First-principles data

Compound; Symmetry; Case; Theory; Remark; Result
gaseous RuO2I2; -; name: diiododioxoruthenium; ωB97M-V//ωB97X-D3(BJ); not checked against measurements; "adiabatic IP (cation undergoes rearrangement) 9.30 eV; electron affinity (adiabatic) 3.46 eV"
a-In–Ga–Zn–O with cation ratio In:Ga:Zn = 1:3:2; -; "O atom (bonded to 2 Ga and 2 Zn; 3.96 Å from the defect) at an O vacancy (charge 0; the missing O was bonded to 1 In, 1 Ga and 2 Zn; nearest metals Ga at 1.5 Å, Zn at 1.5 Å, Zn at 2.3 Å, In at 2.7 Å and Ga at 3.4 Å)"; HSE06 on r2SCAN geometries; "such values missed their lab check; a learned potential made the glass"; C_Q (e²qQ/h) of ¹⁷O 1.36 MHz
tetragonal niobium arsenide; I4₁md, tetragonal; unsupported (001) film with a thickness of 1.77 nm, made, 12 atomic layers thick, inequivalent surfaces, Nb-terminated top covered by an ordered fluorine overlayer at 8.3 atoms nm⁻², T = 300 K, current ∥ the more conductive in-plane ⟨100⟩ axis; PBEsol + non-self-consistent spin-orbit coupling on rescaled r2SCAN geometries; not checked against measurements; "width-normalized ballistic conductance 7.98 G₀/nm; G_ballistic/A 0.353 ×10¹⁵ S/m²; conductance per unit cross section relative to bulk in the ballistic limit 7.60; conductivity relative to bulk at the same constant relaxation time 6.48"
polar orthorhombic (Pca2_1) ZrO₂, Y on 6.25% of cation sites, compensating O vacancies on 1.56% of O sites, uncompensated O vacancies on 1.56% of O sites; -; σ = 0, Zr₃₀Y₂O₆₂ SQS (one configuration), monodomain, direction 1 = longest axis, direction 3 = +P defined from the fluorite structure; r2SCAN; not checked against measurements; "elastic tensor component C44 78 GPa; elastic tensor component C55 70 GPa; elastic tensor component C66 102 GPa"
heavily doped SiGe (F-43m) with 3.12% substitution of Ge by In ([In] = 7.3×10²⁰ cm⁻³); -; periodically doped ordered alloy, neutral impurities, r2SCAN cell parameters from before doping, excluding SOC; LAK on r2SCAN geometries; the same calculation in HSE06 missed its lab check; "theoretical change in Eg on adding as many holes to the undoped host in jellium 0.015 eV; optical effective mass m*_opt of the dopant-free host with as many holes and a uniform neutralizing background 0.335 m_0; unscreened plasma frequency ħω_p (undoped host, same hole density, compensating jellium) 1.74 eV"
methylated amorphous SiO₂ with 2.8 × 10¹⁴ Si-CH₃/cm² and 1.4 × 10¹⁴ OH/cm² (SiOCH model); -; reaction O-H* + Mo(cht)(CO)3 → O-Mo(CO)3(cht·H)* (Mo(cht)(CO)3 = tricarbonyl(cycloheptatriene)molybdenum), slab cell with a surface area of 1.45 nm²; r2SCAN+rVV10; "this method missed its lab check on barriers; a lower path may exist; a structure isn't fully relaxed; one patch of a glass that a learned potential made; the slab may have a lower form"; "Ea from the adsorbed state 0.86 eV; ΔETS (vs. separated reactants) 0.04 eV"
an isolated pair of neutral N and Ag atoms; -; lowest electronic state found, relative to the separate atoms; scalar-relativistic ωB97M-V; not checked against measurements; "two-body interaction energy at 0.45 Å separation 916.9 eV; two-body interaction energy at 0.5 Å separation 681.0 eV; two-body interaction energy at 0.6 Å separation 373.7 eV; two-body interaction energy at 0.7 Å separation 208.3 eV; two-body interaction energy at 0.8 Å separation 120.4 eV; two-body interaction energy at 0.9 Å separation 72.04 eV"
amorphous form of InGaZnO₄; -; O atom (neighbours Ga at 1.92 Å (which has 5 O), Zn at 1.97 Å (4 O), Zn at 2.06 Å (5 O), In at 2.18 Å (5 O)), quenched structure 8, no defects; r2SCAN; "not checked against measurements; a learned potential made the glass"; initial-state O 1s binding energy relative to the average for oxygen in the defect-free film 0.16 eV
nitrogen substituting for oxygen in amorphous indium gallium zinc oxide (In:Ga:Zn = 1:1:4); -; n-type limit (EF at the CBM), ½N₂ and ½O₂ reservoirs, O site with pre-defect bonds Zn–O 1.87, 1.92, 1.93 Å and In–O 2.24 Å; DD-PBE0; "a learned potential made the glass; not checked against measurements, and a related check on crystals missed; one site in one model"; "formation energy of the defect in the +1 charge state 5.90 eV; formation energy of the defect in the -1 charge state 3.86 eV"
hydroxylated α-Al₂O₃(0001) slab bearing 15.3 bridging OH per square nanometer of surface; -; band of the O-H stretch of weakly hydrogen-bonded OH bonded to two Al (3 modes per cell) at the reacting site after the step O-H* + HfCl4 → O-HfCl3* + HCl, A_cell = 1.4 nm²; PBEsol; "not checked against measurements; the product may have lower forms; rough, from few k-points"; sum of the two in-plane components of the infrared intensity per cell 570 km/mol
gas-phase dissociation AgCl(PMe3) → Ag(PMe3) + Cl; -; -; PBE0-D3(BJ)//ωB97X-D3(BJ); not checked against measurements; bond dissociation energy at 0 K 4.50 eV
yttrium-substituted HfO₂ in the ferroelectric o-phase (Pca21) with a cation doping level of 12.5%, a compensating vacancy concentration of 3.12% of O sites and sequential dopant filling of adjacent (001) cation layers; -; σ = 0, Hf₂₈Y₄O₆₂ supercell; HSE06; "not checked against measurements; a more distorted form of the stress-free polar phase is lower"; theoretical bandgap (counting any defect levels) 5.07 eV
zinc- and vanadium-codoped wurtzite AlN, with 4.17% and 2.08% of cation sites occupied, respectively; -; cell relaxed to zero stress, single Al₄₅Zn₂VN₄₈ SQS, all units switched together via the layered hexagonal phase; r2SCAN; "the same calculation in r2SCAN+rVV10 missed its lab check; real films switch at far lower fields"; "intrinsic coercive field for forward switching, from the steepest slope of the energy path 30.3 MV/cm; homogeneous-switching coercive field from the path's steepest slope, backward 30.4 MV/cm"
gas-phase electron-impact dissociative ionization CoI(CO) + e⁻ → I⁺ + Co(CO) + 2e⁻; -; -; CCSD(T)//ωB97X-D3(BJ); "not checked against measurements; includes a large, rough spin-orbit shift"; thermochemical onset at 0 K 13.66 eV
the gas-phase ion-pair formation e⁻ + Nb(O)Me → NbMe⁺ + O⁻ + e⁻; -; -; CCSD(T)//ωB97X-D3(BJ); "not checked against measurements; some of this molecule's thresholds have a large triples correction"; thermochemical onset at 0 K 13.05 eV
clean Cu(111) surface; -; reaction pyridine → C5H4N* + H* (by C-H scission), slab cell with a surface area of 0.88 nm²; r2SCAN+rVV10; not checked against measurements; energy change of reaction from isolated reactants to adsorbed products -0.76 eV
sinoite (disilicon dinitride oxide); -; B at an interstitial site (Bᵢ); DD-RSH-CAM; -; nearest-neighbour B–O distance, charge state -3 1.44 Å
L12 ScRh₃; -; (110)-oriented single crystal, current direction [001], completely diffuse boundary scattering at the surfaces; r2SCAN + a Boltzmann size-effect model; "not checked against measurements; its bulk resistivity comes from a calculation that missed its lab check"; "295 K resistivity of a 5 nm-thick film 22.3 uOhm cm; 295 K resistivity of a 10 nm-thick film 18.3 uOhm cm; 295 K resistivity of a 20 nm-thick film 16.1 uOhm cm"
aqueous-phase Si-O bond-breaking reaction between the HF₂⁻ anion and Si(OH)₃-OH; -; with 3 extra explicit water molecules and 1 M etchant, via an associative route; ωB97M-V/SMD//B3LYP-D4; this method missed its lab check; "Gibbs free energy of the reactant complex relative to the separated reactants at 25 °C 4.4 kJ/mol; Gibbs free energy of the first transition state (Si-F bond formation and H transfer) relative to the separated reactants at 25 °C 49.1 kJ/mol; G_rel of the 1st intermediate (adduct, T = 25 °C, referenced to separated reactants) 26.8 kJ/mol; ΔG(TS2, 2 H transfers) vs. separated reactants at 25 °C 37.7 kJ/mol; ΔG(IM2) relative to isolated reactants (adduct, T = 25 °C) 25.6 kJ/mol; Gibbs free energy of TS3 (Si-O bond cleavage) relative to the separated reactants at 25 °C 27.5 kJ/mol"
rhombohedral antimony telluride; -; P-on-Te substitution (P(Te)), Wyckoff position 6c, coordinated by 3 Sb at an average distance of 3.00 Å; r2SCAN+rVV10 with HSE06 band edges + a hydrogenic model with r2SCAN's band mass; "an unsure finite-size correction; spin-orbit coupling matters here, and is left out; this method missed its lab check"; "acceptor ionization energy (0/−1) 0.00 eV; (0/−1) thermodynamic transition level below the conduction band edge 0.43 eV"
3C-silicon carbide; F4̄3m, cubic; C monovacancy (V(C)), 3C polytype, charge +1, spin 1/2, about Cs symmetry, nucleus: Si with 4 C at 1.88 to 1.89 Å, 3.03 Å from the atom with the most spin, mean of 4 alike; DD-PBE0 on HSE06 geometries; -; spin density integrated over the atom's Voronoi cell 0.009 electrons
gaseous SnH(NH2); -; name: amidohydridotin; B2GP-PLYP-D3(BJ)//ωB97X-D3(BJ); not checked against measurements; "IE_v 8.76 eV; first adiabatic ionization energy 8.49 eV; vertical first electron affinity 0.23 eV; electron affinity (adiabatic) 0.45 eV; first VDE of the corresponding monoanion 0.63 eV"
gaseous BF(NH3); -; name: amminefluoroboron; B2GP-PLYP-D3(BJ)//ωB97X-D3(BJ); not checked against measurements; "IE_v 9.50 eV; first adiabatic ionization energy 7.00 eV"
polar orthorhombic (Pca21) ZrO2 with Mn on 3.12% of the cation sites and compensating vacancies on 1.56% of the O sites; -; stress-free, one quasi-random Zr31MnO63 cell; r2SCAN+rVV10; -; "εr^S (static, mean) 24.9; static dielectric tensor component ε11 at fixed strain, with 1 along the long axis a 21.2; ε22^S (static) 26.2; εc at fixed strain (static, polar axis) 27.3"
CH₃O-covered Hf/N-terminated HfN(100); -; lateral cell area: 1.03 nm²; optB88-vdW//rev-vdW-DF2; "not checked against measurements; the surface itself rearranges; the program warned about an electronic state"; coverage-dependent average formation energy per adsorbate, θ = 11.7 nm⁻², relative to CH₄, H₂O and H₂ in the gas phase -0.41 eV
gas-phase reaction LaCl3(CO) → LaCl3 + CO; -; -; PBE0-D3(BJ); -; "interatomic distance from lanthanum to the carbon atom of the leaving ligand in the reactant 2.813 Å; Σ(Wiberg-Mayer bond orders) to the leaving ligand 0.36; relaxed force constant of the bond that breaks 33 N/m; Bader charge of the leaving ligand in the reactant 0.03 e; vertical electronic dissociation energy (unrelaxed fragments) 50 kJ/mol"
stack of α-In2Se3-type Ga2Se3 (fourfold side down), α-In2Se3-type Ga2Se3 (fourfold side down) and α-In2Se3-type Ga2Se3 (fourfold side up) (bottom to top) in AbBcA BaAcB AcBbA stacking; -; stacking notation starts at the bottom, capitals mark anions; HSE06 on r2SCAN+rVV10 geometries; not checked against measurements; theoretical bandgap 0.59 eV
clean Mo(110) surface; -; "reaction MoCp2H2 → MoH(C5H5)2* + H* (MoCp2H2 = bis(cyclopentadienyl)dihydridomolybdenum) at a full inhibitor layer of acetic acid (bound by AcOH → C2H3O* + O* + ½ H2; 3.9 per nm²), 1.54 nm² slab cell, gas phase at 10 Pa"; transition-state theory on optB88-vdW//r2SCAN+rVV10; "not checked against measurements; a higher saddle may lie on the way; a spectator ligand has slipped on or left its metal; with estimated vibrations"; "activation energy for reaction out of the adsorbed state from the Arrhenius equation at 250 °C 0.18 eV; base-10 logarithm of the unimolecular rate constant from the adsorbed state in s⁻¹ at 250 °C 11.4; log10 of the reverse rate constant in s⁻¹ at 250 °C 8.8; log10 of the reaction probability per impingement at T = 250 °C -3.2"
isolated neutral Mg–Sb diatomic system; -; lowest unrestricted SCF solution located; scalar-relativistic r2SCAN; -; "number of unpaired electrons (nα − nβ) at r = 0.2 Å 1; number of unpaired electrons (nα − nβ) at r = 0.25 Å 1; number of unpaired electrons (nα − nβ) at r = 0.3 Å 3; number of unpaired electrons (nα − nβ) at r = 0.35 Å 1; number of unpaired electrons (nα − nβ) at r = 0.45 Å 1; number of unpaired electrons (nα − nβ) at r = 0.5 Å 1"
the reaction AlClI2* → AlClI* + I* on Al/Ir-terminated IrAl(110); -; -; rev-vdW-DF2; -; "aluminum-iodine distance in the activated complex (bond being broken) 3.25 Å; rigid-slab imaginary frequency at the first-order saddle point, given as a positive number 23 cm-1; q_ads(TS), net Bader charge 0.42 e; zero-point energy contribution to the forward activation barrier 0.00 eV"
Cl loss from RhOCl₂⁺ to give RhOCl⁺ in the gas phase; -; -; ωB97M-V//ωB97X-D3(BJ); "not checked against measurements; a ground state's spin is unsure"; dissociation energy at 0 K 2.04 eV
gas-phase dissociation SiPhCl2 → SiCl2 + Ph; -; -; ωB97M-V//ωB97X-D3(BJ); not checked against measurements; bond dissociation energy at 0 K 2.33 eV